DFT results

With PET-OMat-S (machine-learned potential), we obtain for tetragonal ZrO2 [P4_2/nmc, No. 137] (+1.5% shear strain between [001] and [100]) a lowest ω_opt(Γ) (< 0 if imaginary) of 91.58 cm^-1.
With MACE-MPA-0 (machine-learned potential), we obtain for hexagonal PtCu [P-6m2, No. 187] an energy relative to the Cmmm phase of -49.05 meV atom⁻¹.
Calculations on tetragonal Ba2SrTi3O9 [P4mm, No. 99] (-1.6% biaxial strain in the (001) plane) with PBE yield an a of 3.909 angstrom, a cell parameter along the c axis of 12.74 angstrom, a theoretical density of 5.543 g cm⁻³, a mean nearest-neighbour distance of 2.062 angstrom, a minimum first-shell distance around Sr of 2.657 angstrom and a distance from Sr to its farthest first-shell neighbor of 2.988 angstrom.
With SevenNet-l3i5+D3(BJ) (machine-learned potential), we obtain for rhombohedral Bi2SSeTe [R3m, No. 160] (-1% biaxial strain in the (0001) plane) an average volume per atom of 29 Å3/atom.
Calculations on Ti4Pt3NiGe4 [R3m] with mBJ yield a direction-averaged hole mass m_h (harmonic mean) of 0.815 m_e.
With LAK, we obtain for FeIr2NbO8 [Imm2] a density of states within about 0.4 eV of the Fermi energy of 0.265 states/eV per atom and a highest spin moment of any atom of 1.069 μ_B.
Calculations on rhombohedral ScBiAl2O6 [R3, No. 146] (-1.6% uniaxial strain along [0001]) with PBE yield an average volume per atom of 11 Å3/atom.
With PBEsol, we obtain for orthorhombic KLiAgI3 [Pmm2, No. 25] a calculated minimum direct band gap of 2.465 eV.